Simulation summary

- CaC2 in I4/mmm, (001) surface, 12.7 Å film: DFT-HSE06 computed energy gap 2.99 eV
- beta-Ge3N4 in P63/m, (0001) surface, 4.6 Å film: DFT-PBE ionisation energy 5.97 eV
- tetragonal LaOF: HSE06@PBE computed largest eigenvalue gap in the neighborhood of the Fermi level 6.945 eV, computed highest occupied to lowest unoccupied eigenvalue gap 6.945 eV
- monoclinic hafnium niobium titanium carbide (HfNb₃Ti₂C₆) in C2/m, (100)-oriented surface, 19.9 Å thick: DFT-PBEsol WF 3.97 eV